DFT results

| crystal | symmetry | functional | colour CIELAB (L*) | colour CIELAB (a*) | colour CIELAB (b*) | colour CIELAB (C*) |
|---|---|---|---|---|---|---|
| intermetallic BaSr2Pd2 | #127 | r2SCAN | 76 | -2 | 7 | 7 |
| Ta2VMn | P4/mmm | r2SCAN | 78 | 0.00 | -1 | 1 |
| LaMgAgSn2 | I-4m2 | r2SCAN | 77 | -1 | 1 | 1 |
| La2IrPt | P21/m | r2SCAN | 79 | -1 | -1 | 2 |
| intermetallic RuAuAl2 | #123 | r2SCAN | 75 | 3 | 13 | 14 |
| ScZrFeNi | P4mm | r2SCAN | 75 | 2 | 2 | 3 |
| intermetallic Sc3ZrZn4 | #123 | r2SCAN | 77 | 0.00 | 3 | 3 |
| In2AsSe | #123 | r2SCAN | 71 | 1 | -10 | 10 |